{"compound": "Ca3Ni2", "space_group": "Cmmm", "method": "r2SCAN", "formation energy [eV atom⁻¹]": -0.05}